First-principles data

- gas-phase ligand exchange Al(CH3)2Cl + AlCl3 → Al(CH3)Cl2 + Al(CH3)Cl2: ωB97M-V//ωB97X-D3(BJ) (remark: not checked against measurements) molar reaction enthalpy ΔrH at T = 298 K -18.6 kJ mol⁻¹, ΔG of reaction at 100 °C and 1 bar -22.6 kJ mol⁻¹, ΔG of reaction at 200 °C and 1 bar -23.6 kJ mol⁻¹, ΔG of reaction at 300 °C and 1 bar -24.7 kJ mol⁻¹, ΔG of reaction at 400 °C and 1 bar -25.7 kJ mol⁻¹
- bimolecular gas-phase insertion step SiH2 + SiCl(CH3)3 → CH3SiH2SiCl(CH3)CH3: r²SCAN-D4//ωB97X-D3(BJ) molar reaction enthalpy ΔrH at T = 298 K -234.0 kJ mol⁻¹
- gas-phase reaction Al(CH3)2Br → Al(CH3)2 + Br: r²SCAN-D4//PBE0-D3(BJ) (remark: not checked against measurements) enthalpy change for the reaction at 298 K 437.4 kJ mol⁻¹
- gas-phase reaction SeH(NHtBu) → SeH(NH2) + Me2C=CH2: ωB97M-V//PBE0-D3(BJ) (remark: not checked against measurements) ΔH(298 K) of reaction 74.2 kJ mol⁻¹, Gibbs free energy of reaction at 298 K and 1 bar 23 kJ mol⁻¹, Gibbs free energy of reaction at 500 K and 1 bar -13 kJ mol⁻¹, Gibbs free energy of reaction at 700 K and 1 bar -47 kJ mol⁻¹
- gas-phase ligand exchange AlCl3 + Al(N(CH3)2)3 → Al(N(CH3)2)Cl2 + Al(N(CH3)2)2Cl: PBE0-D3(BJ)//ωB97X-D3(BJ) (remark: not checked against measurements) molar reaction enthalpy ΔrH at T = 298 K -31.8 kJ mol⁻¹
- gas-phase reaction Co(EtCp)2 → Co + [CH3][CH2][C]1[CH][CH][CH][CH]1[CH]1[CH][CH][CH][C]1[CH2][CH3]: ωB97M(2)//PBE0-D3(BJ) (remark: not checked against measurements; far from the other functionals; a ground state's spin is unsure) enthalpy change for the reaction at 298 K 549.2 kJ mol⁻¹
- the gas-phase reaction NbH3Cp2 → NbHCp2 + H2: ωB97M-V//PBE0-D3(BJ) (remark: not checked against measurements) enthalpy change for the reaction at 298 K 83.9 kJ mol⁻¹
- the gas-phase oxidative addition Ir(CH2CHCH2)(CO)3 + H2O → IrH(CH2CHCH2)(OH)(CO)3: r²SCAN-D4//ωB97X-D3(BJ) (remark: the same calculation in ωB97M-V missed its lab check on transition metals' reaction enthalpies) molar reaction enthalpy ΔrH at T = 298 K 83.1 kJ mol⁻¹
- gas-phase reaction CH2ICHO → CH2CO + HI: RPBE//PBE0-D3(BJ) (remark: not checked against measurements) enthalpy change for the reaction at 298 K 30.9 kJ mol⁻¹
- gas-phase reaction BiH2(OEt) → BiH3 + MeCHO: CCSD(T)//PBE0-D3(BJ) (remark: not checked against measurements) ΔH(298 K) of reaction 57.5 kJ mol⁻¹
- gas-phase reaction CH3NNH → CH3NN + H: ωB97M(2)//PBE0-D3(BJ) (remark: not checked against measurements) enthalpy change for the reaction at 298 K 270.8 kJ mol⁻¹
- gas-phase reaction SiH3(NiPr2) + NH3 → SiH3(NH2) + HNiPr2: CCSD(T)//PBE0-D3(BJ) (remark: not checked against measurements) ΔH(298 K) of reaction -6.0 kJ mol⁻¹